First-principles data

harmonic transition-state theory on optB88-vdW//rev-vdW-DF2 run on reaction CH3CHCHC* → CH2CHCHC* + H* on Si-terminated ZrSi2(021) (axes c < a < b) (remark: the same calculation in rev-vdW-DF2 missed its lab check on barriers) finished: lg(k_fwd/s⁻¹) at 200 °C = 0.0, lg(k_fwd/s⁻¹) at 300 °C = 2.4, lg(k_fwd/s⁻¹) at 400 °C = 4.0, base-10 logarithm of the per-site reverse rate constant in s⁻¹ at 300 °C and unit coverages = 0.2
harmonic transition-state theory on optB88-vdW//rev-vdW-DF2 run on dissociation of Ta(CH3CH(CH2)CH3)Br4* into Ta(CH3C(CH2)CH3)Br4* and H* on Al-terminated Al3Ta(110) (remark: the same calculation in rev-vdW-DF2 missed its lab check on barriers; the barrier may be too low, as DFT didn't follow the whole path) finished: lg(k_fwd/s⁻¹) at 200 °C = 0.4, lg(k_fwd/s⁻¹) at 300 °C = 2.8, lg(k_fwd/s⁻¹) at 400 °C = 4.5, base-10 logarithm of the per-site reverse rate constant in s⁻¹ at 300 °C and unit coverages = 5.7